Task: estimate the r²SCAN result for Cs2CuSnTeSe3 (Cm).
Answer: largest atomic spin magnetic moment 0.296 μ_B

Task: estimate the r2SCANh result for CaAgBi (P6<sub>3</sub>mc).
Answer: mean atomic volume 27 Å^3/atom

Task: estimate the PET-OMat-S (machine-learned potential) result for ordered Cd<sub>0.4</sub>Mg<sub>0.6</sub>Te (I-4m2).
Answer: mean atomic volume 35 Å^3/atom

Q: What does GGA-PBEsol give for ordered In<sub>0.2</sub>Ga<sub>0.4</sub>Al<sub>0.4</sub>P (I-4m2) ((001)-plane biaxial strain: -4.5%)?
A: The low-frequency dielectric constant is 12.

Q: What does rVV10 give for C10H6O6 (C2/c) (at 1 GPa)?
A: The wavenumber of the lowest-lying optical phonon at the Brillouin zone centre (negative if imaginary) is 62.27 cm⁻¹.

Task: estimate the WC result for ordered Cs<sub>0.5</sub>K<sub>0.5</sub>Te<sub>0.5</sub>Se<sub>0.5</sub> (P3m1) (uniaxial [11-20] strain of +1.2%).
Answer: reciprocal of the direction-averaged inverse hole effective mass 1.824 m₀

Task: estimate the r²SCAN result for Nb<sub>4</sub>Mo<sub>3</sub>Ru<sub>2</sub> (P-3m1).
Answer: density of states within about 0.2 eV of the Fermi energy 0.589 states/eV per atom

Task: estimate the r²SCAN result for Li2MnSnSe4 (I-4).
Answer: mean atomic volume 26 Å^3/atom